Calculated properties

compound, space group, theory, result
monoclinic La2AuP2O, C2/m, r2SCAN meta-GGA, average volume per atom 21.2 Å³ per atom
monoclinic RuAsTe, P2_1/c, r2SCAN meta-GGA, mean polar LO phonon energy 33 meV